baddeleyite (ZrO2), pair made of gallium at the zirconium position and titanium at the zirconium position, charge 0, spin 1/2, about C1 symmetry, nucleus: O with 3 Zr at 2.05 to 2.15 Å, 2.66 Å from the atom with the most spin
functional: HSE06
remark: a lower, rearranged state exists
¹⁷O A-tensor eigenvalue of smallest magnitude: 0.44 MHz
principal component of A(¹⁷O) with the second-largest magnitude: 0.51 MHz
¹⁷O HFC principal value Aii (greatest in magnitude): -12.1 MHz
core spin-polarisation contribution to A_iso(¹⁷O): 3.24 MHz

monoclinic HfO2, pair made of nitrogen at the oxygen position and strontium at the hafnium position, charge +2, spin 1/2, on the O site with 3 Hf at a mean 2.08 Å, about C1 symmetry, nucleus: O with 1 N at 1.34 Å, 2 Hf at 2.14 to 2.36 Å and 1 Sr at 2.37 Å, 1.34 Å from the atom with the most spin
functional: HSE06
¹⁷O A-tensor eigenvalue of smallest magnitude: 9.80 MHz
principal component of A(¹⁷O) with the second-largest magnitude: 12.2 MHz
¹⁷O HFC principal value Aii (greatest in magnitude): -65.8 MHz
core spin-polarisation contribution to A_iso(¹⁷O): 18.7 MHz

β-Ga2O3 in C2/m, N on O's site next to Zn on Ga's site, charge +2, spin 1, on the Ga site with 4 O at a mean 1.84 Å and the O site with 3 Ga at a mean 1.91 Å, about C1 symmetry, nucleus: O with 1 N at 1.27 Å and 1 Ga at 2.05 Å, 1.27 Å from the atom with the most spin
functional: HSE06
remark: the ground state is unsure
¹⁷O A-tensor eigenvalue of smallest magnitude: 17.3 MHz
principal component of A(¹⁷O) with the second-largest magnitude: -30.6 MHz
¹⁷O HFC principal value Aii (greatest in magnitude): -51.4 MHz
core spin-polarisation contribution to A_iso(¹⁷O): 30.9 MHz

rock-salt MgO, pair made of lithium at the magnesium position and a magnesium monovacancy, charge 0, spin 1/2, about C2v symmetry, nucleus: O with 1 O at 1.33 Å, 1 Li at 2.07 Å and 2 Mg at 2.32 Å, with the most spin, mean of 2 alike
functional: HSE06
¹⁷O A-tensor eigenvalue of smallest magnitude: 35.9 MHz
principal component of A(¹⁷O) with the second-largest magnitude: 38.7 MHz
¹⁷O HFC principal value Aii (greatest in magnitude): -213 MHz
core spin-polarisation contribution to A_iso(¹⁷O): 68.4 MHz

hafnon (HfSiO4), pair made of fluorine at the oxygen position and nitrogen at the oxygen position, charge +1, spin 1/2, about Cs symmetry, nucleus: O with 1 Si at 1.63 Å and 2 Hf at 2.10 to 2.32 Å, 2.96 Å from the atom with the most spin, mean of 2 alike
functional: HSE06
¹⁷O A-tensor eigenvalue of smallest magnitude: -1.78 MHz
principal component of A(¹⁷O) with the second-largest magnitude: -1.87 MHz
¹⁷O HFC principal value Aii (greatest in magnitude): -8.27 MHz
core spin-polarisation contribution to A_iso(¹⁷O): 1.55 MHz

α-Al2O3 in R-3c, pair made of carbon at the oxygen position and zirconium at the aluminum position, charge 0, spin 1/2, about C1 symmetry, nucleus: O with 3 Al at 1.84 to 1.98 Å and 1 Zr at 2.08 Å, 4.05 Å from the atom with the most spin
functional: HSE06
¹⁷O A-tensor eigenvalue of smallest magnitude: -12.4 MHz
principal component of A(¹⁷O) with the second-largest magnitude: -12.5 MHz
¹⁷O HFC principal value Aii (greatest in magnitude): -27.1 MHz
core spin-polarisation contribution to A_iso(¹⁷O): 3.71 MHz